Calculated properties

MnNa6Br8 (space group Fm-3m) by r2SCAN+SOC → orbital contribution to the Mn magnetic moment with spins oriented along the c axis 0.012 Bohr magnetons, orbital moment per Mn atom (M ∥ a) 0.012 Bohr magnetons
CsAg2AuS2 (space group C2/m), 197Au Mössbauer spectrum by r2SCAN+rVV10 → Au Mössbauer ΔEQ -5.26 mm/s, Au-site Vzz -49.5 ×10²¹ V/m², EFG asymmetry parameter η at the Au site 0.08
lanthanum metaborate (space group C2/c), B interstitial by r2SCAN with HSE06 band edges (remark: further charges may be stable) → triple acceptor level (2-/3-) below Ec 1.13 eV
CdTcCl6 (space group P-31m) by r2SCAN+SOC → magnetocrystalline anisotropy energy per unit volume -0.13 MJ/m³, E_MAE -0.17 meV per magnetic atom
Sr2FeTiO6 (space group P4/mmm) by r2SCAN+U → theoretical band gap Eg 0.2 eV
SrAu2F8 (space group I422) by r2SCAN meta-GGA → Au-site Vzz -22.7 ×10²¹ V/m², EFG asymmetry parameter η at the Au site 0.03
rhombohedral lanthanum aluminum oxide (space group R-3c), H–vacancy complex (H_{i}–V_{Al}) by HSE06 hybrid DFT (remark: the host may rearrange around v_Al–H_i(+1); a level of v_Al–H_i may be missing) → defect magnetic moment μ in the q = +1 state 1 Bohr magnetons
CuZn2AlS4 (space group I-42m), neutral Al vacancy, Al-rich by r2SCAN meta-GGA (remark: ends as Cu on Al's site beside a vacancy of Cu) → energy of formation 4.2 eV
K3Sc2NpSe6 (space group C2/m) by r2SCAN+rVV10 → average Bader volume of K 21.1 Å3, average Bader volume of Sc 11.1 Å3, average Bader volume of Np 21.8 Å3, average Bader volume of Se 36.6 Å3
AgNa6Cl8 (space group Fm-3m) by HSE06 hybrid DFT → theoretical band gap Eg 0.7 eV
21R-SiC (space group R3m), holes by r2SCAN+SOC → Seebeck coefficient at 900 K and a carrier concentration of 1e+18 cm⁻³ 748 uV/K, Seebeck coefficient at 900 K and a carrier concentration of 1e+19 cm⁻³ 550 uV/K
RbBiCr4O14 (space group P21/c), Sn on Bi's site, in equilibrium with the phases into which the crystal would decompose by r2SCAN with HSE06 band edges → formation energy at the VBM for charge state +1 -0.73 eV
1L WS2/BaO interface by r2SCAN meta-GGA (remark: a learned potential made the glass; this method failed its lab check) → density of the dielectric 5.281 g/cm^3, insulator's high-frequency relative permittivity ε∞ 3.736
HoOsB2 (space group Pnma), 189Os Mössbauer spectrum by r2SCAN meta-GGA → Os quadrupole coupling constant 11.84 mm/s, Os-site Vzz 16.6 ×10²¹ V/m², EFG asymmetry parameter η at the Os site 0.72
IrCrHgO6 (space group C2), Ir-193 Moessbauer spectrometry by r2SCAN meta-GGA → Ir Mössbauer ΔEQ 1.38 mm/s, Ir-site Vzz 7.78 ×10²¹ V/m², EFG asymmetry parameter η at the Ir site 0.98
Sn2Pt2NbSc (space group Pmn2_1) by HSE06+SOC → S_undoped(600 K) 9 uV/K
Ga5AuCa (space group P4/mmm) by r2SCAN meta-GGA → Au quadrupolar coupling constant CQ (absolute value) 33.2 MHz, highest pure quadrupole resonance frequency of gold 16.6 MHz
ordered Rb0.5K0.5F3 (space group C2/m) by r2SCAN shifted to the HSE06 gap → long-wavelength refractive index 1.96, real part of the complex refractive index at 589 nm 2.32, long-wavelength refractive-index anisotropy 2.021, birefringence at 589 nm 3.097, constringence 2.0
CuIrRhBa (space group R3m) by r2SCAN+SOC → orbital moment per Ir atom (M ∥ a) 0.204 Bohr magnetons
TiCs3Te3 (space group C2/m) by r2SCAN meta-GGA (remark: The state that began with all its spins parallel has moments of quite other sizes, and lies 26 meV per spin above this order in r2SCAN+rVV10, which is far less than in the model. So its spins don't follow the model, and none of these values can be relied on) → mean spins by Hirshfeld partitioning (Ti) 0.50 μB
Al2Ge2O7 (space group C2/c), p-type carriers by HSE06+SOC (remark: The holes are so heavy that they may hop rather than move in bands, which the calculation assumes) → maximum PF/τ at room temperature 10 ×10¹⁰ W/(m K² s), maximum PF/τ at 600 K 17 ×10¹⁰ W/(m K² s), maximum PF/τ at 900 K 18 ×10¹⁰ W/(m K² s)
Nb2LaRb2O7Cl (space group P4/mmm), p-type carriers by HSE06+SOC → Seebeck coefficient at room temperature and a carrier concentration of 1e+18 cm⁻³ 721 uV/K, Seebeck coefficient at room temperature and a carrier concentration of 1e+19 cm⁻³ 522 uV/K, Seebeck coefficient at room temperature and a carrier concentration of 1e+20 cm⁻³ 324 uV/K, Seebeck coefficient at room temperature and a carrier concentration of 1e+21 cm⁻³ 128 uV/K
rhombohedral BiFeO3(11-20) grown on trigonal BaMg2Sb2(10-11) by r2SCAN+rVV10 → ideal work of separation 0.98 J/m^2, interface dipole (ID) -0.19 eV
FrKMnCl4 (space group P21/m) by r2SCAN+SOC → Mn orbital magnetic moment (spin quantization axis along [1 0 0.65]) 0.005 Bohr magnetons, μ_orb of Mn (spins ∥ b) 0.005 Bohr magnetons
Ag3Pd4Mn (space group I4/mmm) by r2SCAN+SOC → orbital contribution to the Mn magnetic moment with spins oriented along the c axis 0.013 Bohr magnetons, orbital moment per Mn atom (M ∥ a) 0.016 Bohr magnetons
In4Sb3As (space group P-43m), In 3d5/2 core level by HSE06 hybrid DFT → binding energy EB (EF = 0) 441.57 eV
monoclinic hafnium dioxide (space group P2_1/c), O–Nb complex (O_{i}–Nb_{Hf}) by PBE0 → double acceptor level (-/2-) above Ev 4.63 eV
Al4SiO8 (space group C2/m), Co substituting for Al, 4i site at (0.24, 0, 0.64), under the growth conditions most favorable for the defect by r2SCAN with HSE06 band edges → formation energy at the VBM for charge state +1 -0.73 eV, formation energy at the VBM for charge state 0 0.41 eV
Al4PtLa (space group Cmcm) by r2SCAN meta-GGA → Pt-site Vzz -5.39 ×10²¹ V/m², EFG asymmetry parameter η at the Pt site 0.99
Sn2Al2PtIrY3 (space group Amm2) by r2SCAN meta-GGA → Ir-site Vzz 22.5 ×10²¹ V/m², EFG asymmetry parameter η at the Ir site 0.42, Ir quadrupolar coupling constant CQ (absolute value) 443 MHz, highest pure quadrupole resonance frequency of iridium 228 MHz, Pt-site Vzz -3.89 ×10²¹ V/m², EFG asymmetry parameter η at the Pt site 0.13
beta-cesium lead tribromide by HSE06+SOC → ni at 600 K 1.6e+13 cm⁻³
Sc6IrAu5 (space group Cmmm), 193Ir Mössbauer spectrum by r2SCAN meta-GGA → Ir Mössbauer ΔEQ 0.63 mm/s, Ir-site Vzz 3.74 ×10²¹ V/m², EFG asymmetry parameter η at the Ir site 0.74